{"formula": "C2H4 on Si-terminated tetragonal MoSi2(112)", "xc": "detailed balance with unit sticking on RPBE//rev-vdW-DF2", "remark": "the same calculation in rev-vdW-DF2 missed its lab check on binding energies", "common logarithm of the desorption rate coefficient k_des in s⁻¹ at 200 °C": 10.2, "common logarithm of the desorption rate coefficient k_des in s⁻¹ at 300 °C": 11.4, "common logarithm of the desorption rate coefficient k_des in s⁻¹ at 400 °C": 12.2}
{"formula": "amorphous InGaZnO4 generated with a cooling rate of 270 K/ps", "case": "O atom (bonded to 2 In and 2 Zn at 1.94 to 2.18 Å), defect-free, quenched sample 6", "xc": "r²SCAN with semicore states", "remark": "such values missed their lab check; a learned potential made the glass", "C_Q(¹⁷O) [MHz]": 2.49}
{"formula": "amorphous oxide of In and Zn in the atomic ratio 1:1", "case": "Zn atom (bonded to 4 O; to 5 O without the defect; 2.66 Å from the defect) at an O vacancy holding two H (charge +2; as one H on metal and a hydroxyl; the missing O was bonded to 4 In; nearest metals In at 1.9 Å, In at 2.2 Å, In at 2.3 Å, In at 2.3 Å and Zn at 3.5 Å)", "xc": "HSE06 on r²SCAN geometries", "remark": "such values missed their lab check; a learned potential made the glass", "C_Q (e²qQ/h) of ⁶⁷Zn [MHz]": -27.7}
{"formula": "m-ZrO2(-111) hydroxylated with 4.5 bridging OH nm⁻²", "case": "reaction O-H* + Zr(NMe2)4 → O-Zr(NMe2)3* + HNMe2 (Zr(NMe2)4 = tetrakis(dimethylamido)zirconium), 1.33 nm² cell", "xc": "rev-vdW-DF2//r²SCAN+rVV10", "remark": "r2SCAN+rVV10 missed its lab check on barriers; a lower path may exist; includes a rearrangement of the surface", "activation barrier from the adsorbed state [eV]": 0.44}